First-principles data

With DD-r2SCAN, we obtain for a C–Sn defect pair (CO–SnHf) in monoclinic HfO2 (on the O site with 3 Hf neighbours at a mean 2.08 Å, net spin 0 μB at charge +2 and 1 μB at charge +1, in a metastable form at charge +1) (remark: it has rearranged away from the named sites; one charge is never the lowest (negative U); such values missed their lab check) a relaxation energy in charge state +2, from the equilibrium geometry of charge state +1 of 1.29 eV, a S (q = +2, from the q = +1 geometry) of 43, an effective phonon frequency ħΩ for charge state +2 in the +2/+1 configuration coordinate diagram of 25 meV, a relaxation energy in charge state +1, from the equilibrium geometry of charge state +2 of 0.97 eV, a S (q = +1, from the q = +2 geometry) of 39 and an effective phonon frequency ħΩ for charge state +1 in the +2/+1 configuration coordinate diagram of 19 meV.